First-principles data

According to r²SCAN, GaSb(110) contacted by HfSi2 has a γ_int of 0.78 J m⁻².

According to r²SCAN, GaSb(001) contacted by Mo has a γ_int of 1.24 J m⁻².

According to r²SCAN, V3Rh on BeTe(001) has a γ_int of 1.35 J m⁻².

According to r²SCAN, Nb3Sn on AlGaN2(10-10) has a γ_int of 1.56 J m⁻².

According to r²SCAN, β-Ga2O3(001) contacted by YSe has a γ_int of -2.82 J m⁻².

At the r²SCAN level, c-BN(001) contacted by RuB2 shows a γ_int of 3.34 J m⁻².

At the r²SCAN level, c-BN(001) contacted by PdZn shows a γ_int of 5.24 J m⁻².

At the r²SCAN level, AlGaAs2(110) contacted by Os shows a γ_int of 1.96 J m⁻².

At the r²SCAN level, ZnO(10-10) contacted by CaPb3 shows a γ_int of -1.64 J m⁻².

At the r²SCAN level, AlAs(110) contacted by Mg shows a γ_int of 0.03 J m⁻².

At the r²SCAN level, VSi2 on diamond(111) shows a γ_int of 3.38 J m⁻².

According to r²SCAN, Si(111) contacted by ScNi2 has a γ_int of -0.36 J m⁻².

At the r²SCAN level, AlGaAs2(001) contacted by PdSn3 shows a γ_int of 0.63 J m⁻².

At the r²SCAN level, AlGaN2(0001) contacted by Pd shows a γ_int of 0.02 J m⁻².

At the r²SCAN level, AlSb(110) contacted by V2Ga5 shows a γ_int of 1.53 J m⁻².

According to r²SCAN, VPt2 on α-Ga2O3(0001) has a γ_int of 1.76 J m⁻².